Calculated properties

We ran HSE on a Ti atom occupying a Nb lattice site in WNbTa$_{2}$C$_{3}$ [R3m] (1 in 4) and found that its average DOS within approximately ±0.4 eV of the Fermi level is 0.288 states/eV per atom.
We ran HSE12 on the (0001) face of Ni$_{3}$Nb [R$\bar{3}$m] (12.8 Å film) and found that its computed energy band gap is 0.0 eV.
When Hg substituting for Tl (6-fold site) in Nb2Tl5S4Cl9 [Immm] (1 in 10) is calculated with r²SCAN, the ΔE$_{sub}$ is 2.0 eV.
We ran PET-MAD-S 1.6 (machine-learned potential) on Ga$_{2}$Zn$_{2}$Ca$_{2}$Ba [R$\bar{3}$m] and found that its lowest zone-center optical phonon frequency (negative if imaginary) is 57.28 cm-1.
When the (110) face of half-Heusler SnPtSc (11.2 Å film) is calculated with WC (remark: doubtful: it includes the strain energy of another functional's geometry), the surface energy per unit area is 1.3 J/m².
We ran GGA-PBEsol on MoTaN$_{2}$ [P2] and found that its Debye temperature from elastic constants is 618.8 K.
When BiGaO$_{4}$ [Cmmm] is calculated with GGA-PBEsol, the bulk modulus K is 168 GPa.
When the (100) surface of CaZn3Ge2 [C2/m] (21.5 Å film) is calculated with r²SCAN, the vacuum work function is 4.2 eV.
We ran PET-OMat-S (machine-learned potential) on PbGe$_{3}$STe$_{2}$Se [Cm] and found that its Debye temperature from elastic constants is 169.4 K.
We ran TM on a neutral interstitial H atom in Ba$_{6}$S$_{5}$Te [C2/m] (36-atom cell) and found that its computed gap between the highest occupied and lowest unoccupied levels is 0.668 eV.
When a neutral S vacancy (site 4 of 5) in Hf2TaS5Te [P3m1] (36-atom cell) is calculated with r2SCAN+D3(BJ), the average nearest-neighbor outward relaxation at the defect site is -0.001 angstrom and the max. displacement of host atoms is 0.028 angstrom.
When Cu substituting for Ag in chalcopyrite AgInS2 [I-42d] (1 in 8) is calculated with HSE, the computed widest DOS gap near the Fermi level E$_{F}$ is 1.379 eV and the computed gap between the highest occupied and lowest unoccupied levels is 1.379 eV. In the lab, undoped AgInS2 (chalcopyrite, I-42d) shows a band gap of 1.9 eV (direct, at unspecified low temperature, electroreflectance).
We ran GGA-PBEsol on a neutral Mg vacancy (site 2 of 4) in Mg8YZn4 [C2/m] (52-atom cell, from the pure elements) (remark: doubtful) and found that its defect formation energy is 1.1 eV.
When Al$_{4}$PtRu$_{3}$ [R$\bar{3}$m] is calculated with r2SCAN+SOC (remark: doubtful: it includes the strain energy of another functional's geometry), the ΔH$_{f}$ is -0.9 eV/atom.
We ran r²SCAN on AgPdLa$_{2}$Ge$_{2}$ [P$\bar{6}$m2] and found that its average DOS within approximately ±0.4 eV of the Fermi level is 0.569 states/eV per atom.
When an In atom occupying a Mn lattice site in AlFe$_{2}$Mn [I4/mmm] (1 in 8) is calculated with PET-OMat-S (machine-learned potential), the ΔE$_{sub}$ is 1.5 eV.
When the (10$\bar{1}$0) face of Sn$_{3}$AuCa$_{3}$Ge$_{2}$ [P$\bar{6}$2m] (6.5 Å film) is calculated with HSE (remark: doubtful: it includes the strain energy of another functional's geometry), the surface energy per unit area is 0.6 J/m².
When Ba substituting for K (10-fold site) in K3PdH5 [P4/mbm] (1 in 12) is calculated with HSE, the computed widest DOS gap near the Fermi level E$_{F}$ is 3.457 eV, the computed gap between the highest occupied and lowest unoccupied levels is 0.308 eV, the total magnetic moment per cell is 1 Bohr magnetons and the largest on-site spin moment is 0.042 Bohr magnetons.
We ran GAM on Cu$_{2}$MgSrSi$_{2}$ [C2/m] and found that its computed energy band gap is 0.0 eV.
When the (11-20) surface of NaLuSe2 [R-3m] (10.0 Å film) is calculated with sX-LDA, the computed energy band gap is 2.2 eV.
When Ag substituting for Ru in TaMoRu3Pt3 [P-6m2] (1 in 9) is calculated with GGA-PBEsol, the average DOS within approximately ±0.4 eV of the Fermi level is 0.622 states/eV per atom.
When a neutral vacant Mg site (14-fold site) in SnGaMg$_{5}$ [P4/mmm] (28-atom cell) is calculated with HSE, the average DOS within approximately ±0.4 eV of the Fermi level is 0.224 states/eV per atom.
We ran HSE on the (001) face of VCa$_{3}$N$_{3}$ [Cmcm] (12.5 Å film) and found that its ionization potential is 3.2 eV.
We ran HISS on a Fe atom occupying an Al lattice site in L12 Al$_{3}$Ti (1 in 24) (remark: doubtful) and found that its total magnetic moment per cell is 2.786 Bohr magnetons.